{"compound": "the aqueous cleavage of the Si-H bond of SiH2(SiH3)-H (a cluster model of silicon) by NH2O⁻", "system": "3 further explicit waters, etchant at 1 mol/L, associative path", "method": "r²SCAN-D4/SMD//B3LYP-D4", "remark": "this method missed its lab check; the change with temperature is unreliable", "log10 of the pseudo-first-order Eyring rate constant per bond in s⁻¹ at 80 °C and 1 mol/L etchant": 3.0}
{"compound": "SiO2 film on the Si(001) substrate in model 3", "system": "Si atom (bonded to 3 O at 1.63 to 1.65 Å and 1 Si at 2.53 Å; 1.3 Å from the defect's centre; 4.6 Å into the amorphous SiO2 from the interface) at an O vacancy (charge 0; 5.6 Å into the amorphous SiO2 from the interface) in a stack", "method": "r²SCAN ΔSCF on HSE06 geometries", "remark": "atoms' shifts narrowly missed their lab check; one small model of the interface; the frozen core made Si's shifts 12% too large in test molecules", "Si 2p binding energy shift with respect to the same atom without the defect [eV]": -0.65}